Calculated properties

According to r2SCAN+D3(BJ), a two-dimensional crystal of Sb2AsS2 in C2/m (1L) has a calculated band gap of 1.19 eV.

According to HISS, the Sr2MgZnBi4(100) surface in I-4m2 (film 4.5 angstroms in thickness) has a calculated band gap of 1.00 eV.

According to r²SCAN, the ScNbSi(100) surface in I4/mmm (film 3.8 angstroms in thickness) has a calculated band gap of 0.00 eV.

At the HSE level, the TaRuCo2(100) surface in I4/mmm (film 7.4 angstroms in thickness) shows a calculated band gap of 0.00 eV.

According to r2SCAN+SOC, the (11-20) surface of BaZrP2 in R-3m (7.8 Å film) has a calculated band gap of 0.55 eV.

At the GGA-PBEsol level, the (010) surface of NaCoNi2O6 in C2/m (12.5 Å film) shows a calculated band gap of 0.32 eV.

According to r2SCANh, Ba4H4Se4I3Br in Cm has a calculated band gap of 4.23 eV.

According to GW (G₀W₀@HSE06), B4AsP3 in P-43m has a calculated band gap of 2.19 eV.

At the r²SCAN level, the Ag4SbSe4(110) surface in C2/m (film 14.7 angstroms in thickness) shows a calculated band gap of 0.00 eV.

According to r2SCAN+rVV10, ThCuAsO in P4/nmm has a calculated band gap of 0.00 eV.

According to r2SCAN0, CaAu2SiS4 in I222 has a calculated band gap of 2.93 eV.

At the mTASK level, the ordered RbCl0.8I0.2(110) surface in C2/m (film 13.4 angstroms in thickness) (remark: doubtful: the result may have an error that comes from the set-up or the analysis) shows a calculated band gap of 5.64 eV.

At the HSE level, the Y2S2Se(100) surface in Immm (film 12.0 angstroms in thickness) shows a calculated band gap of 2.31 eV.

At the GGA-PBEsol level, TaNbMo2Co10Al2 in Imm2 shows a calculated band gap of 0.00 eV.

According to GGA-PBEsol, the CoCu8(001) surface in I4/mmm (film 7.1 angstroms in thickness) (remark: doubtful) has a calculated band gap of 0.00 eV.

At the HSE06@PBE level, a two-dimensional crystal of WMoSSe3 in Pm (layer count 2) shows a calculated band gap of 1.60 eV.

According to r²SCAN, Sn2GeSe3 in P3m1 has a calculated band gap of 0.36 eV.

According to HSE, the AgAu3Sn(110) surface in C2/c (film 9.1 angstroms in thickness) has a calculated band gap of 0.00 eV.

According to HSE, the RuNi2Ga3(101) surface in P4/mmm (film 8.4 angstroms in thickness) has a calculated band gap of 0.00 eV.

At the HSE level, Ti8Co7Ir in I4/mmm shows a calculated band gap of 0.00 eV.

According to HSE, YScAlInN4 in P2/m has a calculated band gap of 2.60 eV.

At the HSE level, a thin film exposing the (100) face of Ca2Cu2Ga (t ≈ 8 Å, outermost Ca atoms replaced with Mg) shows a calculated band gap of 0.00 eV.

According to HSE12s, the (101) surface of VSn2 in I4/mcm (10.3 Å film) has a calculated band gap of 0.00 eV.

At the HSE level, the Hg2Zn2SeTe3(11-20) surface in P3m1 (film 8.7 angstroms in thickness) shows a calculated band gap of 1.86 eV.

According to HSE, the FeCo2(11-20) surface in P-3m1 (film 7.9 angstroms in thickness) has a calculated band gap of 0.00 eV.

At the DFT-LDA level, the Ta8Pd(100) surface in I4/mmm (film 9.6 angstroms in thickness) shows a calculated band gap of 0.00 eV.

According to HISS, ordered Mg0.2Zn0.8O in Immm has a calculated band gap of 4.19 eV. Measurements on Mg0.2Zn0.8O (alloy, wurtzite, P63mc) find an optical gap of 3.75 eV (film, 300 K, nominal composition, Mg fraction 0.1725 by EDX, Tauc plot of absorption).

According to optPBE-vdW, Zr8Cr2FePt in C222 has a calculated band gap of 0.00 eV.

At the HSE12s level, the Zr6PtPd(100) surface in I4/mmm (film 11.7 angstroms in thickness) shows a calculated band gap of 0.00 eV.

According to HISS, the MgLaCu2Ga2(10-10) surface in P-3m1 (film 11.0 angstroms in thickness) has a calculated band gap of 0.00 eV.

At the GGA-PBEsol level, the dicalcium silicate(001) surface in C2/c (film 5.9 angstroms in thickness) shows a calculated band gap of 3.96 eV.

According to GGA-PBEsol, the Pt2Te(0001) surface in P6_3/mmc (film 8.7 angstroms in thickness) has a calculated band gap of 0.00 eV.